crystal & symmetry & case & method & remark & result & observed \\
\hline
InAlPAs & R3m & +1% biaxial strain in the (0001) plane & GFN1-xTB (tight binding) & - & lowest optical phonon at the zone centre (negative if imaginary) 18.69 cm⁻¹ & - \\
delta′-LiAl3 & Pm-3m & +1.5% uniaxial strain along [111] & r2SCAN meta-GGA & - & lowest optical phonon at the zone centre (negative if imaginary) 219.5 cm⁻¹ & - \\
Nb$_2$Ni$_8$TaTi & R3m & - & PET-OMat-S (machine-learned potential) & - & lowest optical phonon at the zone centre (negative if imaginary) 54.08 cm⁻¹ & - \\
delta′-NbN & P63/mmc & +2.4% uniaxial strain along [0001] & DFT (PBEsol) & - & lowest optical phonon at the zone centre (negative if imaginary) 176.0 cm⁻¹ & - \\
half-Heusler BiFeNb & - & - & DFT (PBEsol) & - & lowest optical phonon at the zone centre (negative if imaginary) 181.9 cm⁻¹; mean electronic relative permittivity 26.20; long-wavelength refractive index (mean over directions) 5.119; birefringence (extraordinary less ordinary index) 0.000 & - \\
cubic CsSnBr3 & Pm-3m & - & MACE-MPA-0 (machine-learned potential) & - & lowest optical phonon at the zone centre (negative if imaginary) 17.92 cm⁻¹ & - \\
ordered Sn$_{0.25}$Ge$_{0.75}$ & P$\bar{4}$m2 & -1% biaxial strain parallel to (100) & PET-OMAD-S (machine-learned potential) & - & lowest optical phonon at the zone centre (negative if imaginary) 52.98 cm⁻¹ & - \\
S$_4$TaW & - & sheet & PET-MAD-S 1.6 (machine-learned potential) & - & lowest optical phonon at the zone centre (negative if imaginary) 116.5 cm⁻¹ & - \\
wurtzite gallium arsenide & P6$_3$mc & - & rSCAN & - & lowest optical phonon at the zone centre (negative if imaginary) 60.60 cm⁻¹ & - \\
Ca$_3$SiTe & P$\bar{6}$m2 & - & DFT (PBEsol) & - & lowest optical phonon at the zone centre (negative if imaginary) 43.07 cm⁻¹ & - \\
ordered Ge$_{0.25}$Si$_{0.75}$ & P$\bar{4}$m2 & -1% biaxial strain parallel to (100) & Tersoff (force field) & - & lowest optical phonon at the zone centre (negative if imaginary) 207.2 cm⁻¹ & - \\
AsCuK$_2$ & Cmcm & -0.75% biaxial strain parallel to (001) & DFT (PBE) & - & lowest optical phonon at the zone centre (negative if imaginary) 61.58 cm⁻¹ & - \\
GaO$_3$Sc & R3c & - & DFT (PBEsol) & - & lowest optical phonon at the zone centre (negative if imaginary) 169.8 cm⁻¹; mean electronic relative permittivity 4.671; long-wavelength refractive index (mean over directions) 2.161; birefringence (extraordinary less ordinary index) -0.052 & - \\
MoSi$_4$Ta$_2$Ti & Pmm2 & - & PET-OMAD-S (machine-learned potential) & - & lowest optical phonon at the zone centre (negative if imaginary) 82.47 cm⁻¹ & - \\
ZrS2 & P-3m1 & - & vdW-DF-cx & - & lowest optical phonon at the zone centre (negative if imaginary) 156.1 cm⁻¹ & - \\
GeO$_8$Ti$_3$ & P312 & -4.5% [0001] uniaxial strain, lateral dimensions fixed & GFN1-xTB (tight binding) & - & lowest optical phonon at the zone centre (negative if imaginary) -83.01 cm⁻¹ & - \\
CaZnO2 & P-4m2 & +1.5% biaxial strain in the (001) plane & rigid-ion Morse (force field) & doubtful: it relaxed to a cell whose proportions differ from the given one's by over 8% & lowest optical phonon at the zone centre (negative if imaginary) 154.7 cm⁻¹ & - \\
ringwoodite (magnesium orthosilicate) & - & - & PBEsol+D3(BJ) & - & lowest optical phonon at the zone centre (negative if imaginary) 204.2 cm⁻¹; mean electronic relative permittivity 3.100; long-wavelength refractive index (mean over directions) 1.761; birefringence (extraordinary less ordinary index) 0.000 & Mg2SiO4 (forsterite, Pnma): size of the birefringence 0.035 (at 589 nm, gamma minus alpha); Mg2SiO4 (olivine): refractive index 1.651 (at 589 nm, mean index) \\
aluminum arsenide & - & uniaxial strain ε = +0.75% along [111] & DFT (PBEsol) & - & lowest optical phonon at the zone centre (negative if imaginary) 350.4 cm⁻¹ & - \\
ordered In$_{0.75}$Ga$_{0.25}$P$_{0.25}$As$_{0.75}$ & Pmm2 & - & r2SCAN meta-GGA & - & lowest optical phonon at the zone centre (negative if imaginary) 48.29 cm⁻¹ & - \\
MoSi$_6$W$_2$ & C222 & +0.75% biaxial strain parallel to (001) & DFT (PBEsol) & - & lowest optical phonon at the zone centre (negative if imaginary) 155.4 cm⁻¹ & - \\
ordered Cd$_{0.25}$Zn$_{0.75}$S & Pm & -0.8% biaxial strain parallel to (100) & DFT (PBEsol) & - & lowest optical phonon at the zone centre (negative if imaginary) 47.64 cm⁻¹; mean electronic relative permittivity 6.096; long-wavelength refractive index (mean over directions) 2.469 & - \\
wurtzite MgTe & P63mc & +1% biaxial strain in the (0001) plane & DFT (PBE) & - & lowest optical phonon at the zone centre (negative if imaginary) 40.11 cm⁻¹; mean electronic relative permittivity 5.484 & - \\
As$_6$Ta$_5$ & P6$_3$/mcm & - & PET-OMAD-S (machine-learned potential) & - & lowest optical phonon at the zone centre (negative if imaginary) -59.13 cm⁻¹ & - \\
InAl5As6 & P31m & - & DFT (PBE) & - & lowest optical phonon at the zone centre (negative if imaginary) 61.68 cm⁻¹; mean electronic relative permittivity 10.11; long-wavelength refractive index (mean over directions) 3.180 & - \\
ordered Zr$_{0.5}$Ti$_{0.5}$Te$_2$ & - & sheet, +2.4% in-plane biaxial strain & PET-OMat-S (machine-learned potential) & - & lowest optical phonon at the zone centre (negative if imaginary) 28.60 cm⁻¹ & - \\
NaLiTa2O6 & R32 & - & MACE-MPA-0 (machine-learned potential) & - & lowest optical phonon at the zone centre (negative if imaginary) -144.9 cm⁻¹ & - \\
ordered AlP$_{0.5}$As$_{0.25}$Sb$_{0.25}$ & Pmm2 & +3% [001] uniaxial strain, lateral dimensions fixed & SevenNet-0 (machine-learned potential) & - & lowest optical phonon at the zone centre (negative if imaginary) 74.92 cm⁻¹ & - \\
rock-salt TiC & Fm-3m & +1% uniaxial strain along [001] & MACE-MPA-0 (machine-learned potential) & - & lowest optical phonon at the zone centre (negative if imaginary) 436.2 cm⁻¹ & - \\
N$_8$Si$_5$Ti & R$\bar{3}$m & - & GFN1-xTB (tight binding) & - & lowest optical phonon at the zone centre (negative if imaginary) -85.37 cm⁻¹ & - \\
PtRh & R$\bar{3}$m & - & PET-MAD-S 1.6 (machine-learned potential) & - & lowest optical phonon at the zone centre (negative if imaginary) 128.9 cm⁻¹ & - \\
carrollite (copper cobalt sulfide) & - & under 2.5 GPa & DFT (PBEsol) & - & lowest optical phonon at the zone centre (negative if imaginary) 139.7 cm⁻¹ & - \\